Calculated properties

At the DFT (r2SCAN) level, L10 TiAl(111) with one adsorbed F atom per cell (cell cross-section parallel to the surface: 111 Å²) shows a mean length of the Ti–F bonds joining the added atoms to the substrate of 1.99 Å.